{"compound": "thermal ALD of PtSi on Si-terminated PtSi(011) (b < a < c setting) using sequential PtF6, SiHCl3 and H2 pulses", "system": "doses: 10 Pa for 2 s then 100 Pa for 10 s then 100 Pa for 10 s, with 5 s purges", "method": "a mean-field microkinetic model on optB88-vdW//rev-vdW-DF2 (worse than guessing on published processes)", "remark": "this model missed its lab check; saturation is unsure, as dense layers rebuild the surface; no growth of PtSi; that may be false, as this functional puts deposition too far uphill; not yet steady; a gap in growth may be false, as a full layer can jam in the model", "net Pt growth per cycle (300 °C) [atoms/nm²]": -0.0050, "net Si growth per cycle (300 °C) [atoms/nm²]": -0.0050}